Computed values

Ti6AlIn2N3 (C2/m) by HSE06 → computed band-gap energy 0.0 eV
rhombohedral InScS2 (No. 166), -1.5% (0001) biaxial strain by r²SCAN → elastic strain energy 3.881 meV per atom, ⟨σ∥⟩ (tension positive) -1.758 GPa